Within HSE03, a neutral Ga-on-Al antisite (site 3 of 3) in Ba2Ga3Al4Ge in P-4m2 (40-atom cell) is found to have a density of states within about 0.4 eV of the Fermi level of 0.233 states/eV per atom.
A neutral Co-on-Fe antisite in FeCoPd2 in I4/mmm (32-atom cell) was studied in DFT (PBEsol), where its density of states within about 0.4 eV of the Fermi level equals 0.941 states/eV per atom, its spin polarisation near the Fermi level equals -65.73 %, its net spin moment of the cell equals 43.34 μB and its largest spin moment on one atom equals 3.047 μB.
tetragonal PtPd₂In in P4/mmm, tetragonal was studied in AM05, where its density of states within about 0.4 eV of the Fermi level equals 0.777 states/eV per atom.
Within HSE06 hybrid DFT, a neutral nitrogen monovacancy (V_N) in hexagonal ScTiSnN in P6₃mc, hexagonal (32-atom simulation cell) is found to have a density of states within about 0.4 eV of the Fermi level of 0.422 states/eV per atom.